Within HSE06+D3, C₅H₉NO₆S (P1̄, triclinic) (-1.5% uniaxial strain along [001]) (remark: doubtful) is found to have an electron effective mass m* of 3.94 m0.
Within MACE-MPA-0 (machine-learned potential), In₇NP₆ (R3m, rhombohedral) (remark: without LO-TO splitting) is found to have a top zone-centre optical mode of 513 cm-1.
zinc-blende BeS (F-43m) (+1.5% biaxial strain in the (111) plane) was studied in DFT-PBEsol, where its harmonic mean of the directional hole effective masses equals 0.470 m0, its strain-induced change in total energy equals 4.390 meV atom⁻¹ and its average in-plane stress (σxx + σyy)/2 (tensile > 0) equals 3.282 GPa.
Co₂RhNi₂Al₅ (Amm2, orthorhombic) (-0.5% biaxial strain in the (010) plane) was studied in DFT-r2SCAN, where its DOS near EF (about ±0.2 eV) equals 0.487 states/eV per atom, its strain-induced change in total energy equals 0.770 meV atom⁻¹ and its average in-plane stress (σxx + σyy)/2 (tensile > 0) equals -2.084 GPa.